Calculated properties

[scalar-relativistic ωB97M-V] Nb + Os system (two neutral atoms in free space), energies in the center-of-mass system, collision at zero impact parameter, lowest state found (remark: not checked against measurements): classical turning point at 300 eV = 0.943 Å, classical turning point at 1000 eV = 0.714 Å, classical turning point at 3000 eV = 0.525 Å
[r²SCAN+rVV10] isolated slab with 3 metal-atom layers built from bulk P42/nmc HfO₂ in the (112) orientation, clean slab with symmetry constraints, indexed to a 3.6 × 3.6 × 5.2 Å bulk cell (remark: not checked against measurements; keeps its phase only while its symmetry is held): ⟨q_Bader⟩ of cations in cation layer 1 (surface layer = 1, average of both faces) = 2.58 e, ⟨q_Bader⟩ of cations in cation layer 2 (surface layer = 1, average of both faces) = 2.60 e
[HSE06-D3(BJ)//r²SCAN+rVV10 with a ωB97M-V cluster correction] Si(111) covered by 1 ML Cl (one per top Si atom), etch step (*Si)SiCl3 + *Si-Cl → *Si-*Si + SiCl4(g), where the two that stay were already bonded before the step (SiCl4 leaving, with a neighbour's Cl; once the site has reacted with 2 HCl), 1.15 nm² surface cell (remark: r2SCAN+rVV10 missed its lab check on desorption; a better way to the gas may need less; includes the strain of a crowded layer): desorption energy of the volatile product = 0.69 eV
[rev-vdW-DF2//r²SCAN+rVV10] methylated amorphous SiO2 (a model of SiOCH), with 2.8 Si-CH3 and 1.4 OH per nm², chlorotrimethylsilane adsorbed, 1.45 nm² cell (remark: not checked against measurements; one patch of a glass that a learned potential made; the slab may have a lower form): molecular ΔE_ads (negative for binding) = -0.58 eV
[r²SCAN+rVV10] isolated slab with 8 metal-atom layers built from bulk ferroelectric Pca21 Hf₀.₅Zr₀.₅O₂ in the (101) orientation, polar axis c, Hf and Zr in alternate planes, at -1.5% biaxial strain, with 1 × (OH⁻ added on the positive face and H⁺ added on the negative face) per 36 Å² cell (remark: not checked against measurements): ⟨q_Bader⟩ of cations in cation layer 7 (numbered from the surface that P points to) = 2.66 e, ⟨q_Bader⟩ of cations in cation layer 8 (numbered from the surface that P points to) = 2.60 e
[r²SCAN+rVV10 with PBEsol's Born charges and ε∞] a (111) superlattice of perovskite SrTiO3 and LaAlO3, 1 and 1 cation planes in turn, stress-free, space group I-4, pseudocubic axes a ≤ b ≤ c, single domain at 0 K and fixed strain (remark: this method missed its lab check; a very soft mode makes the permittivity uncertain normal to the layers; its symmetry isn't settled; omits the quantum motion that keeps real SrTiO3 non-polar): lower bound on the mean static permittivity = 38, lower bound on the static permittivity normal to the layers = 38.0, lower bound on the static permittivity along a = 41, lower bound on the static permittivity along b = 41, static εr along c = 32.0
[ωB97M-V/SMD//B3LYP-D4 with 12 explicit outer waters and a learned potential's vibrations] the aqueous conversion of [Ca(C4H4O6)(H2O)5] (dodecahedral, singlet, ligand bound by 2 alcohol OH and 1 carboxyl O, protonated at coordinated alcohol O ×2) to [Ca(C4H4O6)(H2O)6] (dodecahedral, singlet, ligand bound by 2 carboxyl O, protonated at alcohol O ×2), balanced by liquid water; ligand, in any protonation state: L-tartrate (remark: not checked against measurements; unsure by about 10 kJ/mol): standard Gibbs free energy change at 25 °C = 22.0 kJ/mol
[scalar-relativistic r²SCAN] Mn + Fe system (two neutral atoms in free space), lowest-energy electronic solution found, vs. two non-interacting atoms (remark: not checked against measurements): two-body interaction energy at 0.2 Å separation = 11812.9 eV, two-body interaction energy at 0.25 Å separation = 7155.5 eV, two-body interaction energy at 0.3 Å separation = 4587.9 eV, two-body interaction energy at 0.35 Å separation = 3106.4 eV, two-body interaction energy at 0.4 Å separation = 2200.1 eV, two-body interaction energy at 0.45 Å separation = 1567.7 eV
[ωB97M-V//r²SCAN+rVV10] hydroxylated m-ZrO₂(-111) (4.5 bridging OH nm⁻²), reaction O-H* + TiCl4 → O-TiCl3* + HCl (first ligand exchange), 1.33 nm² surface cell (remark: not checked against measurements): adsorption energy prior to reaction, negative for binding = -3.03 eV, reaction energy after desorption of the gaseous product, relative to the separated reactants = -2.17 eV, reaction energy from separated reactants to adsorbed products, before desorption = -2.56 eV, desorption energy of the gas-phase product = 0.39 eV
[PBE0-D3(BJ)/SMD//B3LYP-D4] the aqueous cleavage of the Si-N bond of SiF3-N(SiH3)2 (a cluster model of silicon nitride) by water (helped by H2SO4), 3 further explicit waters, etchant at 1 mol/L, its parts already together, associative path (remark: this method missed its lab check): ΔGRC relative to isolated reactants (T = 25 °C) = 29.1 kJ/mol, ΔG‡(TS1) vs. separated reactants (Si–O formation + H transfer, 25 °C) = 47.8 kJ/mol, ΔG(INT1, adduct) at 25 °C relative to separated reactants = 35.6 kJ/mol, TS2 free energy referenced to the free reactants (H-transfer step, T = 25 °C) = 45.0 kJ/mol, ΔG(separated reactants → adduct Int2) at 25 °C = 24.4 kJ/mol, free-energy change at 25 °C on going from the isolated reactants to the third transition state (formation of the Si-O bond) = 54.2 kJ/mol
[transition-state theory on r²SCAN+rVV10] clean (110) facet of Mo, reaction MoO2Cl2 → MoOCl2* + O* at a full inhibitor layer of ethanol (bound by EtOH → C2H5O* + ½ H2; 5.9 per nm²), cell footprint 1.54 nm², gas pressure set to 10 Pa (remark: not checked against measurements; from a constrained structure, not a true saddle; the adsorbed precursor is ionized, so this holds only at about one per cell; the inhibitors move aside, over an unknown barrier; the rate leaves out the wait in a deeper state, so may be far too fast; the top may be a constrained point on the way into the layer; with estimated vibrations): log10 of the net rate per site in s⁻¹ at 250 °C, for this reaction in the absence of competing ones = 4.2, log10 of the net rate per site in s⁻¹ at 400 °C, for this reaction in the absence of competing ones = 4.1, log10 of the net rate per site in s⁻¹ at 550 °C, for this reaction in the absence of competing ones = 3.9
[harmonic transition-state theory on r²SCAN+rVV10//rev-vdW-DF2] the reaction AlH(CH3)2* + TaCl5* → AlH(CH3)2Cl* + TaCl4* on Al-terminated Al3Ta(110) (remark: the same calculation in rev-vdW-DF2 missed its lab check on barriers): base-10 logarithm of the per-site forward rate constant in s⁻¹ at 200 °C and unit coverages = 6.8, base-10 logarithm of the per-site forward rate constant in s⁻¹ at 300 °C and unit coverages = 7.7, base-10 logarithm of the per-site forward rate constant in s⁻¹ at 400 °C and unit coverages = 8.4
[r²SCAN+rVV10] (11-20) 180° domain wall in wurtzite Zn₀.₉₁₇Mg₀.₀₈₃O, a-plane (armchair) inversion domain boundary, one random occupation of 240 lattice sites (remark: not checked against measurements): EDW = 209 mJ/m², mean energy barrier for one-step propagation of a planar domain wall = 131 mJ/m²
[ωB97X-D3(BJ)] gaseous MoSCl4⁺, doublet, rearranged, cation of: tetrachlorosulfidomolybdenum: zero-point energy = 0.206 eV, lowest harmonic frequency = 56 cm^-1, highest ν_harm = 566 cm^-1
[HSE06 on r²SCAN geometries] amorphous InGaZnO4 (cooled at 3 K/ps), O atom (bonded to 3 In; 3.21 Å from the defect) at interstitial H (charge -1; as H on metal; nearest metals Zn at 1.7 Å, Zn at 1.9 Å, In at 2.2 Å, Ga at 2.7 Å and Ga at 3.1 Å) (remark: such values missed their lab check; a learned potential made the glass; usually not the lowest form at this charge; includes a lasting rearrangement of the glass): ¹⁷O QCC (C_Q) = 4.65 MHz
[detailed balance with unit sticking on optB88-vdW//rev-vdW-DF2] MoOCl₂ on Si-terminated Mo₅Si₃(110) (remark: the same calculation in rev-vdW-DF2 missed its lab check on binding energies): log10 k_des (s⁻¹) at 200 °C = -21.1, log10 k_des (s⁻¹) at 300 °C = -14.0, log10 k_des (s⁻¹) at 400 °C = -9.1